DFT results

At the HSE06 with spin-orbit coupling where it matters, averaged at 300 K level, MgIn2F4 [P42/mbc] (carriers: holes) shows an average hole effective mass (HSE06) of 1.34 m0.
At the HSE06 with spin-orbit coupling where it matters, averaged at 300 K level, ordered InBr0.5Cl0.5 [Pmc21] shows an average hole effective mass (HSE06) of 0.55 m0.
According to HSE06 with spin-orbit coupling where it matters, averaged at 300 K, over all directions, Sr2Cd2SbAsF2 [R3m] has an average hole effective mass (HSE06) of 0.30 m0.